[r2SCAN meta-GGA] rhombohedral TiSnF6 in R-3, No. 148 (remark: without LO-TO splitting): top zone-centre optical mode = 594 1/cm